First-principles data

## Ga₅AlP₂As₄ [Pmm2, no. 25], +1.8% shear strain between [010] and [001]
r²SCAN results
average distance from each atom to its closest neighbor: 2.406 Å
distance from gallium to the closest atom in its first coordination shell: 2.376 Å
longest Ga bond length in the first coordination shell: 2.456 Å